{"compound": "hydroxylated monoclinic HfO2(-111), with 2.3 terminal OH and 2.3 bridging OH per nm²", "system": "Hf atom (in C3H8HfN; bonded to N, and to 3 O of the surface) of the adsorbed product of the step O-H* + (O)2Hf(NEtMe)2* → (O)3Hf(NEtMe)* + HNEtMe (earlier: Hf(NEtMe)4 binds at O-H and loses NEtMe as HNEtMe, then the grafted group loses NEtMe as HNEtMe to another O-H), coverage 0.76 per nm²", "method": "r2SCAN ΔSCF on r2SCAN+rVV10 geometries", "remark": "its lab check passed, but had no case like this; its calibration, in a metal, may not carry over; the product may have lower forms; less sure for a transition metal in a compound", "E_B(Hf 4f7/2) (adsorbate-free surface E_vac = 0, calibrated to one experimental line) [eV]": 20.86}